DFT results

[DFT-LDA] Al5PAs4 (space group I-4): calculated density = 3.515 g/cm3, nearest-neighbor distance averaged over all atoms = 2.404 Å, lattice parameter a = 8.860 Å, c = 5.604 Å, ⟨dNN⟩ (Al site, 4-fold coordination) = 2.427 Å
[CHGNet 0.3.0 (machine-learned potential)] WCrO6 (space group Fm-3m): compression modulus = 180 GPa